Q: What does rev-vdW-DF2 give for the reaction Ru(dmpd)2(g) + 7/6 O2(g) → Ru(s) + 11/6 Hdmpd(g) + 7/6 CO2(g) (Hdmpd: 2,4-dimethyl-1,3-pentadiene, dmpd: 2,4-dimethylpentadienyl) (remark: this method missed its lab check, putting depositions too far uphill)?
A: The electronic reaction energy is -5.64 eV, the reaction free energy with each gas at 1 bar (200 °C) is -6.61 eV, the reaction free energy with each gas at 1 bar (300 °C) is -6.81 eV and the reaction free energy with each gas at 1 bar (400 °C) is -7.02 eV.

Task: estimate the RPBE//rev-vdW-DF2 result for the reaction 1/2 Al(CH3)3(g) + NiCl2(g) → Ni(s) + 1/2 Al(CH3)Cl2(g) + CH3Cl(g) (remark: this method missed its lab check, putting depositions too far uphill).
Answer: electronic reaction energy -1.79 eV, reaction free energy with each gas at 1 bar (200 °C) -1.53 eV, reaction free energy with each gas at 1 bar (300 °C) -1.48 eV and reaction free energy with each gas at 1 bar (400 °C) -1.43 eV